## ordered Hg0.5Zn0.5S [Pmn21]
DFT (PBEsol) results
remark: doubtful
orientationally averaged effective hole mass (harmonic average): 0.196 mₑ

## B3N2P [R32]
TASK results
orientationally averaged effective hole mass (harmonic average): 0.861 mₑ